Relaxed structures from a DFT study of interstitial H near the interface of HfO2 on In-terminated InAs(001)

They can include metastable forms and reference structures, such as a clean host or a free molecule. Learned potentials proposed many of the starting structures, and made any amorphous part.

A periodic cell (As40H3Hf42In48O95, charge +1), relaxed in r2SCAN:
228
Lattice="12.2171 0 0 0 12.2171 0 -0.5656 0.4822 28.2393" pbc="T T T"
O 0.889 0.728 0.047
In 5.892 3.258 0.227
In 12.054 2.752 0.262
In 8.618 6.879 0.415
In 9.292 11.898 0.457
In 2.858 0.09 0.759
In 2.764 6.518 0.76
As 10.668 7.955 1.613
As 1.217 4.626 1.717
As 7.378 4.891 1.712
As 7.358 10.78 1.788
As 10.374 1.612 1.853
As 4.565 1.665 1.935
As 4.534 8.023 1.866
As 1.299 10.67 2.044
In 11.912 6.219 3.21
In 2.899 3.236 3.258
In 8.862 3.29 3.275
In 9.03 9.281 3.251
In 5.983 0.102 3.441
In 12.002 0.127 3.373
In 5.905 6.331 3.369
In 2.905 9.264 3.516
As 1.362 1.701 4.811
As 10.453 4.723 4.827
As 4.353 4.777 4.846
As 1.281 7.663 4.839
As 7.463 1.714 4.896
As 7.497 7.816 4.856
As 10.449 10.832 4.875
As 4.434 10.84 4.976
In 12.04 3.21 6.335
In 12.021 9.276 6.332
In 2.85 0.181 6.384
In 8.972 0.158 6.415
In 5.879 3.234 6.364
In 2.816 6.231 6.42
In 8.962 6.256 6.379
In 5.98 9.304 6.44
As 4.348 1.722 7.917
As 10.544 1.672 7.894
As 7.402 4.762 7.9
As 4.389 7.77 7.902
As 10.507 7.768 7.9
As 1.361 10.789 7.866
As 1.28 4.736 7.96
As 7.49 10.831 7.985
In 8.998 3.243 9.338
In 2.885 9.291 9.439
In -0.172 12.294 9.378
In 5.871 12.373 9.391
In 2.828 3.228 9.468
In 5.883 6.271 9.459
In 12.008 6.307 9.495
In 9.022 9.251 9.487
As 7.456 1.714 10.805
As 1.28 1.645 10.923
As 4.308 4.814 11.009
As 10.417 4.788 10.964
As 1.344 7.828 11.046
As 7.433 7.756 11.022
As 10.672 10.691 10.983
As 4.422 10.805 10.962
In 8.981 12.275 12.152
In 5.992 3.298 12.318
In 11.932 3.189 12.379
In 2.837 12.337 12.389
In 2.785 6.308 12.633
In 8.93 6.262 12.607
In 5.971 9.33 12.556
In -0.009 9.331 12.77
As 4.491 1.677 13.683
As 10.23 1.686 13.735
As 7.716 10.823 13.888
As 1.23 4.589 14.031
As 7.346 4.677 14.134
As 4.338 7.917 14.142
As 10.568 7.66 14.185
As 1.526 11.044 14.272
In 6.034 12.385 15.109
In 3.081 3.17 15.248
In 11.822 0.429 15.312
In 8.521 2.714 15.5
In 11.488 5.521 15.51
In 5.614 6.078 15.506
In 9.335 9.481 15.626
In 3.364 9.747 15.838
O 11.017 10.814 16.041
O 10.055 4.126 16.142
O 3.905 4.923 16.066
O 5.226 10.815 16.215
O 6.686 1.706 16.461
O 2.722 1.716 16.63
O -0.16 1.994 16.792
H 1.116 8.222 16.907
H 8.244 9.324 16.956
O 9.41 1.691 17.201
O 1.452 9.073 17.222
O 10.933 8.35 17.6
O 11.774 5.379 17.691
O 5.593 6.366 17.654
O 8.419 6.539 17.655
Hf 10.694 3.218 17.838
O 4.04 9.122 17.781
Hf 11.78 10.197 17.796
Hf 1.437 1.674 18.028
Hf 3.84 5.317 18.07
Hf 5.653 10.384 18.19
O 0.784 11.899 18.248
Hf 5.809 1.838 18.279
O 4.674 3.388 18.302
Hf 10.222 6.725 18.507
O 7.496 11.401 18.538
O 4.882 12.302 18.49
O 2.258 3.943 18.557
O 10.074 10.908 18.634
O 2.256 6.578 18.66
Hf 9.012 0.535 18.828
Hf 7.067 6.809 19
O 6.859 8.892 19.017
O 0.097 3.081 19.202
O 9.744 4.603 19.161
Hf 2.595 8.669 19.17
O 7.527 2.046 19.28
Hf 0.737 5.155 19.448
O 2.578 1.301 19.684
O 10.006 2.133 19.658
O 0.481 9.603 19.659
O 2.883 10.612 19.733
Hf 8.577 9.968 19.752
O 8.992 7.797 19.853
O 4.337 5.148 20.049
O 11.738 6.867 19.985
O 7.213 5.081 20.073
Hf 3.449 3.24 20.233
O 4.294 7.941 20.18
Hf 8.455 3.524 20.337
O 5.307 10.473 20.255
O 5.029 1.916 20.416
Hf 1.207 11.49 20.429
Hf 4.219 12.154 20.467
O 11.725 12.527 20.549
O 8.977 11.862 20.747
O 2.12 4.935 20.992
Hf 11.527 2.381 21.109
O 1.831 7.867 21.128
O 10.209 9.542 21.225
Hf -0.08 8.421 21.272
O -0.307 4.539 21.38
Hf 3.455 6.508 21.445
O 6.856 7.312 21.475
Hf 5.606 8.925 21.51
O 7.656 9.774 21.695
O 1.222 2.53 21.822
O 2.632 12.167 21.831
O 5.791 12.372 21.901
O 9.712 3.243 21.997
O 6.961 3.303 22.035
O 8.869 5.856 22.025
Hf 8.864 7.958 22.017
Hf 10.551 11.517 22.09
O 0.386 10.455 22.157
O 3.714 2.937 22.272
Hf 6.894 5.317 22.352
O 4.986 5.61 22.525
Hf 5.491 1.984 22.602
O 10.842 7.452 22.646
O 11.177 1.165 22.7
Hf 10.551 5.103 22.809
O 4.221 8.068 22.773
Hf 1.402 4.474 22.889
Hf 2.304 1.464 23.231
O 5.576 10.118 23.232
Hf 7.134 11.44 23.184
O 2.722 5.885 23.327
O 9.019 12.275 23.404
O 0.075 5.651 23.826
Hf 9.832 1.956 23.987
O 8.589 8.067 23.97
O 10.826 10.634 24.038
O 4.075 1.068 24.084
O 6.68 1.075 24.093
O 11.104 3.516 24.119
O 1.001 0.427 24.344
O 1.874 3.169 24.319
O 6.845 5.361 24.355
Hf 4.528 6.147 24.447
Hf 0.712 10.595 24.385
Hf 4.256 9.264 24.564
O 9.819 5.741 24.671
O 0.371 8.587 24.69
O 2.733 10.586 24.712
Hf 10.582 7.831 24.809
O 8.379 3.036 24.879
O 7.751 10.549 24.965
O 5.755 7.825 25.066
O 3.187 7.656 25.256
O 4.135 4.534 25.422
O 10.633 0.957 25.527
Hf 11.579 4.813 25.717
Hf 7.468 8.595 25.73
Hf 9.609 11.214 25.668
Hf 8.256 4.88 25.898
Hf 7.001 1.838 25.956
O 9.701 9.141 26.041
Hf 3.91 12.262 26
Hf 1.345 7.373 26.098
O 5.047 10.444 26.05
O 1.368 5.341 26.178
Hf 0.339 1.006 26.302
Hf 2.533 3.669 26.297
O 11.521 6.822 26.251
O 0.204 11.108 26.319
O 2.42 1.449 26.477
O 8.217 0.499 26.645
O 0.259 3.126 26.573
O 8.101 6.77 26.608
O 5.274 1.272 26.689
O 6.908 3.65 26.973
O 10.022 4.347 26.958
H 2.894 6.719 27.401
O 1.014 8.452 27.738
O 6.923 8.906 27.665
O 10.081 11.182 27.675
O 3.494 11.493 27.849
O 3.372 4.071 27.99
In -0.413 10.006 28.183
In 5.172 10.108 28.22

A periodic cell (As40H3Hf42In48O95, charge +1), relaxed in r2SCAN:
228
Lattice="12.2171 0 0 0 12.2171 0 -0.5656 0.4822 28.2393" pbc="T T T"
O 0.9 0.73 0.049
In 5.901 3.261 0.232
In 12.07 2.744 0.269
In 8.621 6.877 0.417
In 9.295 11.901 0.449
In 2.866 0.084 0.764
In 2.766 6.52 0.763
As 10.669 7.96 1.609
As 1.218 4.628 1.718
As 7.38 4.894 1.716
As 10.373 1.614 1.849
As 7.36 10.786 1.783
As 4.567 1.668 1.934
As 4.533 8.026 1.869
As 1.298 10.672 2.045
In 11.906 6.222 3.206
In 9.027 9.284 3.247
In 2.898 3.236 3.258
In 8.862 3.291 3.275
In 5.981 0.102 3.439
In 11.998 0.129 3.373
In 5.902 6.332 3.371
In 2.901 9.265 3.519
As 1.355 1.705 4.809
As 10.447 4.73 4.827
As 4.346 4.78 4.845
As 1.269 7.667 4.837
As 7.455 1.719 4.891
As 7.492 7.823 4.854
As 10.441 10.835 4.873
As 4.425 10.847 4.974
In 12.033 3.215 6.332
In 12.009 9.277 6.332
In 2.839 0.185 6.385
In 8.961 0.161 6.41
In 5.871 3.236 6.363
In 2.803 6.235 6.415
In 8.952 6.262 6.379
In 5.969 9.308 6.436
As 4.337 1.729 7.915
As 10.528 1.681 7.884
As 7.389 4.769 7.896
As 4.372 7.777 7.893
As 10.486 7.78 7.902
As 1.347 10.793 7.862
As 1.269 4.744 7.957
As 7.474 10.841 7.979
In 8.981 3.245 9.332
In 5.856 0.161 9.393
In 5.861 6.277 9.448
In 2.874 9.299 9.438
In 12.017 12.293 9.365
In 2.821 3.241 9.466
In 11.992 6.314 9.487
In 8.996 9.264 9.489
As 7.442 1.72 10.807
As 1.265 1.645 10.893
As 4.301 4.822 11.013
As 10.392 4.799 10.955
As 1.324 7.836 11.035
As 7.378 7.785 11.014
As 10.631 10.718 10.982
As 4.414 10.807 10.963
In 8.929 12.275 12.188
In 11.914 3.179 12.341
In 5.99 3.307 12.324
In 2.823 12.348 12.367
In 2.782 6.336 12.625
In 8.879 6.285 12.566
In 5.945 9.351 12.604
In -0.03 9.359 12.739
As 4.483 1.676 13.67
As 10.212 1.704 13.742
As 7.712 10.811 13.945
As 1.229 4.574 13.977
As 7.334 4.704 14.15
As 10.505 7.702 14.129
As 4.273 7.958 14.172
As 1.512 11.045 14.229
In 5.982 12.362 15.124
In 3.071 3.165 15.228
In 11.819 0.398 15.267
In 11.424 5.533 15.32
In 8.491 2.718 15.497
In 5.559 6.1 15.484
In 9.377 9.462 15.735
In 3.214 9.719 15.947
O 11.051 10.801 16.048
O 3.867 4.921 16.064
O 10.129 4.155 16.203
O 5.133 10.82 16.23
O 6.685 1.715 16.445
O 2.739 1.717 16.623
O -0.13 1.959 16.764
H 8.17 9.341 16.963
O 9.413 1.616 17.17
O 1.535 9.234 17.313
O -0.202 5.773 17.524
H 0.465 6.484 17.453
O 5.569 6.353 17.638
O 10.855 8.389 17.59
O 8.384 6.556 17.661
Hf -0.283 10.135 17.745
Hf 10.688 3.065 17.79
O 4.108 9.061 17.813
Hf 1.47 1.687 18.032
Hf 3.817 5.313 18.068
Hf 5.653 10.38 18.181
Hf 5.837 1.848 18.282
O 4.678 3.385 18.299
O 0.788 11.946 18.301
Hf 10.167 6.772 18.524
O 4.905 12.312 18.493
O 2.253 3.935 18.588
O 10.099 10.908 18.636
O 7.503 11.409 18.555
O 2.238 6.561 18.678
Hf 9.044 0.479 18.844
Hf 7.008 6.824 18.989
O 6.884 8.899 19.018
O 9.911 4.632 19.073
Hf 2.562 8.688 19.091
O 0.081 3.107 19.16
O 7.566 2.097 19.252
O 10.022 2.124 19.64
Hf 0.732 5.121 19.561
O 2.613 1.321 19.682
O 0.453 9.611 19.682
Hf 8.615 9.961 19.742
O 2.887 10.612 19.74
O 9.006 7.804 19.864
O 7.275 5.095 20.027
O 4.352 5.154 20.041
O 11.738 6.856 19.981
Hf 3.491 3.237 20.229
O 4.328 7.926 20.179
O 5.314 10.472 20.247
Hf 8.514 3.561 20.296
O 5.067 1.918 20.412
Hf 1.208 11.486 20.423
Hf 4.229 12.149 20.46
O 11.72 12.528 20.576
O 8.979 11.857 20.772
O 2.135 4.932 21.001
Hf 11.535 2.356 21.119
O 1.83 7.859 21.12
O 10.209 9.538 21.25
Hf -0.068 8.416 21.281
O -0.285 4.538 21.393
Hf 3.47 6.534 21.43
O 6.868 7.304 21.466
Hf 5.612 8.921 21.496
O 7.662 9.769 21.7
O 1.224 2.531 21.825
O 2.635 12.173 21.823
O 5.802 12.368 21.895
O 6.994 3.306 21.992
O 9.74 3.253 21.969
O 8.884 5.849 22.012
Hf 8.866 7.959 22.028
Hf 10.562 11.506 22.108
O 0.389 10.45 22.171
O 3.734 2.927 22.267
Hf 6.906 5.31 22.343
O 4.997 5.602 22.512
Hf 5.522 1.985 22.586
O 11.175 1.169 22.716
O 10.848 7.443 22.654
Hf 10.558 5.105 22.822
O 4.233 8.062 22.773
Hf 1.423 4.473 22.911
Hf 2.325 1.456 23.227
O 5.576 10.122 23.226
Hf 7.144 11.426 23.166
O 2.735 5.887 23.324
O 9.034 12.26 23.432
O 0.087 5.645 23.834
Hf 9.837 1.948 24.008
O 8.595 8.061 23.976
O 4.091 1.061 24.081
O 6.701 1.082 24.077
O 11.101 3.517 24.125
O 10.838 10.623 24.053
O 1.014 0.427 24.342
O 1.889 3.162 24.323
O 6.857 5.357 24.339
Hf 4.539 6.145 24.436
Hf 0.727 10.593 24.39
Hf 4.268 9.262 24.562
O 9.827 5.744 24.673
O 0.382 8.585 24.694
O 2.746 10.586 24.711
Hf 10.591 7.836 24.815
O 8.382 3.042 24.873
O 7.748 10.542 24.96
O 5.764 7.82 25.062
O 3.196 7.654 25.254
O 4.144 4.535 25.418
O 10.643 0.956 25.538
Hf 11.584 4.813 25.725
Hf 7.471 8.593 25.734
Hf 9.603 11.211 25.662
Hf 7 1.838 25.947
Hf 8.262 4.877 25.902
O 9.7 9.14 26.045
Hf 3.914 12.256 25.997
Hf 1.357 7.372 26.101
O 5.053 10.437 26.053
O 1.376 5.339 26.179
Hf 0.354 1.005 26.303
Hf 2.546 3.671 26.301
O 11.528 6.822 26.254
O 0.23 11.111 26.327
O 2.432 1.451 26.477
O 8.22 0.503 26.635
O 0.265 3.126 26.575
O 8.101 6.766 26.61
O 5.281 1.263 26.685
O 6.91 3.649 26.968
O 10.022 4.346 26.957
H 2.899 6.719 27.406
O 1.019 8.453 27.739
O 6.924 8.902 27.668
O 10.085 11.185 27.668
O 3.497 11.49 27.848
O 3.383 4.077 27.991
In -0.407 10.01 28.181
In 5.173 10.106 28.222

A periodic cell (As40H3Hf42In48O95, net moment 1 μB), relaxed in r2SCAN:
228
Lattice="12.2171 0 0 0 12.2171 0 -0.5656 0.4822 28.2393" pbc="T T T"
O 0.834 0.751 0.044
In 12.001 2.766 0.226
In 5.897 3.276 0.199
In 8.622 6.893 0.402
In 9.287 11.911 0.442
In 2.864 0.16 0.663
In 2.761 6.523 0.748
As 10.674 7.969 1.604
As 1.206 4.628 1.7
As 7.38 4.902 1.706
As 7.356 10.786 1.783
As 10.362 1.619 1.859
As 4.573 1.68 1.918
As 4.533 8.028 1.862
As 1.333 10.721 2
In 2.894 3.239 3.235
In 11.916 6.228 3.195
In 9.032 9.289 3.24
In 12.012 0.133 3.349
In 8.854 3.299 3.269
In 5.976 0.106 3.43
In 5.905 6.337 3.36
In 2.904 9.29 3.487
As 1.365 1.704 4.802
As 10.457 4.73 4.817
As 4.354 4.776 4.83
As 1.29 7.678 4.819
As 7.502 7.819 4.848
As 7.459 1.716 4.888
As 10.459 10.838 4.862
As 4.434 10.843 4.971
In 12.043 3.214 6.332
In 12.029 9.28 6.328
In 2.848 0.183 6.388
In 8.975 0.157 6.409
In 5.882 3.242 6.364
In 2.82 6.235 6.409
In 8.968 6.258 6.381
In 5.984 9.302 6.439
As 4.351 1.73 7.906
As 10.549 1.671 7.882
As 1.288 4.74 7.949
As 7.412 4.76 7.897
As 4.399 7.757 7.892
As 10.52 7.766 7.891
As 1.363 10.786 7.866
As 7.497 10.829 7.975
In 5.877 0.164 9.394
In 9.012 3.236 9.357
In 2.885 9.268 9.446
In -0.175 12.295 9.395
In 2.838 3.231 9.482
In 5.897 6.267 9.478
In 12.015 6.304 9.51
In 9.034 9.249 9.493
As 7.467 1.707 10.808
As 1.292 1.643 10.918
As 4.436 10.789 10.925
As 4.317 4.811 11.015
As 10.432 4.782 10.969
As 7.458 7.747 11.016
As 10.664 10.695 10.983
As 1.341 7.819 11.054
In 8.947 12.244 12.213
In 6.011 3.293 12.349
In 11.955 3.187 12.414
In 2.823 12.279 12.387
In 8.932 6.24 12.64
In 6.017 9.364 12.559
In 2.797 6.305 12.672
In -0.005 9.353 12.794
As 4.535 1.584 13.623
As 10.247 1.675 13.735
As 7.781 10.742 13.951
As 1.292 4.544 14.053
As 7.349 4.686 14.146
As 4.363 7.952 14.085
As 10.61 7.623 14.177
As 1.538 11.006 14.274
In 6.041 12.301 15.123
In 3.153 3.047 15.23
In 11.842 0.425 15.337
In 8.544 2.711 15.517
In 11.57 5.52 15.549
In 5.55 6.095 15.493
In 9.509 9.315 15.86
O 4.093 4.684 16.023
In 3.277 9.523 15.975
O 10.097 4.128 16.138
O 11.096 10.794 16.065
O 5.197 10.754 16.209
O 6.716 1.681 16.412
O 2.736 1.632 16.62
H 3.272 6.917 16.732
O -0.116 2.016 16.784
H 8.147 9.355 16.912
O 9.464 1.683 17.186
O 1.566 9.271 17.33
O 5.671 6.304 17.621
O 10.876 8.371 17.557
O 11.801 5.379 17.712
O 8.453 6.566 17.657
Hf 10.738 3.223 17.846
Hf -0.238 10.148 17.773
Hf 3.769 5.445 17.935
O 4.134 9.132 17.881
Hf 1.475 1.692 18.046
Hf 5.699 10.4 18.18
Hf 5.857 1.844 18.257
O 4.724 3.387 18.303
O 0.778 11.958 18.322
O 2.281 3.998 18.477
Hf 10.241 6.724 18.528
O 7.548 11.418 18.538
O 4.908 12.315 18.469
O 10.122 10.888 18.639
Hf 9.098 0.504 18.812
O 2.214 6.592 18.963
Hf 7.065 6.809 18.978
O 6.901 8.895 19.023
Hf 2.57 8.707 19.108
O 7.582 2.057 19.239
O 0.136 3.072 19.226
O 9.763 4.612 19.157
Hf 0.767 5.171 19.489
O 10.036 2.142 19.644
O 2.632 1.38 19.69
O 0.46 9.615 19.707
Hf 8.627 9.974 19.748
O 2.875 10.638 19.77
O 4.35 5.248 19.941
O 9.028 7.802 19.876
O 11.735 6.88 20.009
Hf 3.575 3.32 20.128
O 7.24 5.09 20.076
O 4.297 7.982 20.204
O 5.329 10.5 20.246
Hf 8.473 3.518 20.319
O 5.106 1.923 20.393
Hf 4.228 12.176 20.439
Hf 1.201 11.494 20.463
O 11.708 12.53 20.588
O 8.983 11.872 20.764
O 2.174 4.825 21
Hf 11.531 2.377 21.123
O 1.813 7.904 21.246
Hf -0.075 8.416 21.306
O 10.202 9.552 21.273
O -0.286 4.566 21.397
Hf 3.422 6.524 21.37
O 6.864 7.322 21.473
Hf 5.599 8.929 21.49
O 7.656 9.785 21.71
O 2.639 12.187 21.832
O 1.154 2.511 21.92
O 5.781 12.371 21.906
O 6.986 3.305 22.017
O 9.726 3.252 21.993
O 8.873 5.868 22.049
Hf 8.858 7.967 22.023
Hf 10.543 11.521 22.107
O 3.725 2.884 22.22
O 0.379 10.482 22.198
Hf 6.885 5.327 22.304
O 4.968 5.58 22.461
Hf 5.512 1.996 22.57
O 11.148 1.167 22.726
O 10.836 7.454 22.68
Hf 10.559 5.114 22.814
O 4.251 8.036 22.788
Hf 1.417 4.458 22.892
Hf 2.337 1.468 23.22
O 5.557 10.13 23.226
Hf 7.127 11.428 23.152
O 2.721 5.885 23.299
O 9.013 12.259 23.449
O 0.084 5.642 23.846
Hf 9.815 1.966 23.988
O 8.581 8.077 23.988
O 4.09 1.073 24.122
O 6.69 1.089 24.08
O 11.081 3.526 24.141
O 10.826 10.633 24.071
O 1.923 3.176 24.342
O 6.833 5.379 24.326
O 1.023 0.448 24.365
Hf 4.519 6.161 24.386
Hf 0.716 10.613 24.383
Hf 4.25 9.262 24.546
O 9.816 5.756 24.685
O 0.364 8.609 24.707
O 2.734 10.592 24.715
Hf 10.57 7.851 24.82
O 8.362 3.055 24.877
O 7.725 10.552 24.965
O 5.74 7.83 25.076
O 3.17 7.662 25.241
O 4.126 4.582 25.432
O 10.618 0.972 25.537
Hf 9.578 11.222 25.648
Hf 11.575 4.832 25.72
Hf 7.45 8.606 25.72
Hf 6.982 1.845 25.937
Hf 8.234 4.9 25.862
O 5.044 10.448 26.044
Hf 3.913 12.262 25.989
Hf 1.342 7.391 26.093
O 9.681 9.156 26.057
O 1.365 5.362 26.201
Hf 0.321 1.025 26.287
Hf 2.534 3.7 26.299
O 11.515 6.84 26.261
O 0.228 11.133 26.336
O 8.2 0.517 26.645
O 2.422 1.446 26.556
O 0.265 3.144 26.567
O 8.083 6.777 26.61
O 5.272 1.272 26.707
O 6.89 3.668 26.955
O 10.016 4.349 26.966
H 2.911 6.744 27.4
O 1.014 8.466 27.746
O 6.919 8.917 27.673
O 10.074 11.197 27.668
O 3.505 11.483 27.855
O 3.37 4.088 28.009
In -0.406 10.037 28.159
In 5.167 10.112 28.204

A periodic cell (As40H3Hf42In48O95, net moment 1 μB), relaxed in r2SCAN:
228
Lattice="12.2171 0 0 0 12.2171 0 -0.5656 0.4822 28.2393" pbc="T T T"
O 0.907 0.734 0.051
In 5.898 3.261 0.232
In 12.071 2.752 0.272
In 8.619 6.878 0.411
In 9.294 11.901 0.457
In 2.862 0.081 0.781
In 2.77 6.516 0.759
As 10.669 7.955 1.602
As 1.222 4.629 1.717
As 7.379 4.897 1.706
As 10.376 1.616 1.844
As 7.358 10.784 1.78
As 4.57 1.667 1.932
As 4.535 8.025 1.861
As 1.294 10.666 2.048
In 11.912 6.225 3.207
In 9.031 9.283 3.245
In 2.904 3.236 3.26
In 8.863 3.295 3.268
In 5.986 0.104 3.442
In 11.999 0.131 3.374
In 5.909 6.334 3.368
In 2.904 9.261 3.518
As 1.362 1.703 4.801
As 10.451 4.729 4.814
As 4.355 4.782 4.838
As 1.278 7.665 4.834
As 7.5 7.821 4.845
As 7.463 1.723 4.882
As 10.446 10.835 4.867
As 4.429 10.843 4.963
In 12.043 3.219 6.325
In 12.017 9.279 6.332
In 2.847 0.183 6.381
In 8.968 0.164 6.407
In 5.881 3.238 6.361
In 2.816 6.234 6.418
In 8.964 6.261 6.376
In 5.977 9.309 6.428
As 4.348 1.726 7.902
As 10.541 1.684 7.872
As 1.279 4.742 7.947
As 7.403 4.769 7.889
As 4.39 7.775 7.888
As 10.496 7.779 7.894
As 1.357 10.793 7.856
As 7.478 10.843 7.963
In 9.002 3.251 9.331
In 5.868 0.163 9.385
In 2.884 9.293 9.433
In -0.187 12.299 9.364
In 2.832 3.237 9.457
In 5.88 6.276 9.456
In 12.01 6.32 9.484
In 8.998 9.266 9.478
As 7.457 1.719 10.793
As 1.277 1.652 10.895
As 10.413 4.806 10.949
As 4.306 4.818 11
As 1.341 7.837 11.034
As 7.415 7.77 11.021
As 10.651 10.702 10.961
As 4.426 10.807 10.954
In 8.983 12.29 12.152
In 6.017 3.326 12.307
In 11.933 3.201 12.352
In 2.83 12.343 12.367
In 2.789 6.329 12.632
In 8.927 6.283 12.604
In 5.937 9.314 12.581
In -0.016 9.355 12.753
As 4.5 1.687 13.641
As 10.221 1.717 13.73
As 7.689 10.847 13.889
As 1.216 4.6 14.016
As 7.351 4.692 14.143
As 10.574 7.68 14.174
As 4.278 7.957 14.184
As 1.522 11.065 14.25
In 5.977 12.38 15.118
In 3.08 3.175 15.192
In 11.855 0.474 15.266
In 8.5 2.697 15.503
In 11.449 5.499 15.495
In 5.588 6.098 15.473
In 9.364 9.58 15.557
In 3.23 9.739 15.935
O 3.902 4.91 16.061
O 11.064 10.855 16.06
O 10.006 4.126 16.196
O 5.19 10.814 16.232
O 6.684 1.697 16.464
O 2.777 1.755 16.631
O -0.109 2.041 16.786
H 8.497 9.267 17.025
O 9.458 1.639 17.186
H -0.206 7.86 17.299
O 1.513 9.254 17.325
O 11.141 8.201 17.561
O 11.769 5.354 17.707
O 5.579 6.361 17.651
O 8.384 6.52 17.693
Hf 10.716 3.175 17.829
O 4.095 9.085 17.816
Hf -0.225 10.316 17.765
Hf 1.501 1.771 18.034
Hf 3.84 5.31 18.053
Hf 5.665 10.376 18.178
Hf 5.826 1.834 18.277
O 4.702 3.395 18.322
O 0.798 11.992 18.286
O 7.537 11.384 18.517
O 4.902 12.302 18.497
O 2.269 3.916 18.553
Hf 10.151 6.562 18.582
O 10.135 10.843 18.632
O 2.259 6.554 18.683
Hf 9.07 0.484 18.809
Hf 7 6.809 19.02
O 6.892 8.886 18.991
Hf 2.551 8.7 19.088
O 0.103 3.091 19.224
O 9.759 4.599 19.2
O 7.552 2.012 19.267
Hf 0.753 5.159 19.453
O 10.014 2.129 19.65
O 2.615 1.326 19.691
O 0.44 9.648 19.689
Hf 8.617 9.952 19.727
O 9.038 7.794 19.848
O 2.875 10.623 19.752
O 4.351 5.16 20.039
O 11.732 6.848 19.994
O 7.23 5.06 20.07
Hf 3.494 3.253 20.243
O 4.324 7.933 20.176
O 5.32 10.471 20.247
O 5.058 1.915 20.431
Hf 8.436 3.479 20.352
Hf 1.22 11.508 20.479
Hf 4.232 12.151 20.463
O 11.722 12.526 20.564
O 8.996 11.847 20.738
O 2.136 4.917 20.99
Hf 11.529 2.381 21.116
O 1.822 7.877 21.101
Hf -0.085 8.417 21.258
O 10.211 9.539 21.255
O -0.299 4.542 21.396
Hf 3.447 6.533 21.414
O 6.866 7.307 21.435
Hf 5.601 8.92 21.496
O 7.659 9.768 21.691
O 1.216 2.523 21.843
O 2.652 12.183 21.848
O 5.796 12.36 21.907
O 9.714 3.239 21.997
O 6.972 3.294 22.031
O 8.869 5.864 22.032
Hf 8.866 7.966 22.02
Hf 10.555 11.514 22.095
O 0.397 10.468 22.183
O 3.728 2.938 22.28
Hf 6.894 5.316 22.338
O 4.989 5.629 22.505
Hf 5.498 1.97 22.611
O 11.175 1.166 22.71
O 10.845 7.451 22.652
Hf 10.55 5.106 22.815
O 4.211 8.076 22.768
Hf 1.406 4.48 22.886
Hf 2.312 1.475 23.249
O 5.577 10.115 23.232
Hf 7.141 11.421 23.174
O 2.72 5.898 23.312
O 9.022 12.27 23.403
O 0.075 5.649 23.834
Hf 9.835 1.95 23.996
O 8.588 8.069 23.97
O 4.088 1.073 24.091
O 6.692 1.067 24.093
O 11.094 3.519 24.126
O 10.828 10.631 24.051
O 1.003 0.431 24.348
O 1.877 3.183 24.322
O 6.847 5.357 24.339
Hf 4.519 6.153 24.427
Hf 0.714 10.597 24.393
Hf 4.255 9.267 24.56
O 9.819 5.747 24.673
O 0.373 8.59 24.697
O 2.737 10.594 24.714
Hf 10.584 7.834 24.811
O 8.376 3.035 24.875
O 7.75 10.546 24.964
O 5.752 7.823 25.057
O 3.183 7.66 25.251
O 4.13 4.543 25.409
O 10.636 0.954 25.534
Hf 11.575 4.815 25.722
Hf 7.463 8.593 25.728
Hf 9.606 11.211 25.672
Hf 8.254 4.878 25.894
Hf 7.001 1.834 25.954
O 9.695 9.137 26.044
Hf 3.91 12.259 26.006
Hf 1.346 7.374 26.102
O 5.046 10.44 26.053
O 1.365 5.343 26.186
Hf 0.346 1.008 26.308
Hf 2.537 3.677 26.298
O 11.52 6.826 26.255
O 0.214 11.112 26.33
O 2.425 1.458 26.462
O 8.22 0.498 26.642
O 0.255 3.126 26.573
O 8.091 6.767 26.602
O 5.28 1.263 26.693
O 6.905 3.649 26.965
O 10.014 4.351 26.954
H 2.896 6.722 27.398
O 1.018 8.454 27.739
O 6.923 8.905 27.661
O 10.082 11.182 27.675
O 3.489 11.495 27.85
O 3.381 4.082 27.985
In -0.412 10.005 28.189
In 5.172 10.106 28.222
